formula	space group	theory	result
CrNaSe2	R-3m	DFT-r2SCAN	enthalpy of formation -1.11 eV atom⁻¹
Sn2Bi2O5	R-3m	r2SCAN+rVV10	mean atomic volume 16.9 Å^3/atom
Ta2ZrO6	P2_1/c	DFT-HSE06	calculated energy gap 1.24 eV
AcS2	P2_1/c	DFT-r2SCAN	mass per unit volume 6.28 g/cm3; E_hull (compound itself excluded from the hull) -57 meV atom⁻¹; atomisation energy per atom 5.30 eV atom⁻¹